Computed values

SrO2 in Cmcm, +2.25% uniaxial strain along [001], other dimensions held by DFT (LDA) => mean clamped-ion dielectric constant 2.871, long-wavelength refractive index n_∞ averaged over polarisation directions 1.694
NaBaAs in P-6m2 by DFT-PBEsol => c44 7.07 GPa, VRH Poisson's ratio 0.326, polycrystalline longitudinal sound velocity 3.291 km/s, S-wave velocity of the polycrystalline material 1.671 km/s, θ_D from the mean sound velocity 179.1 K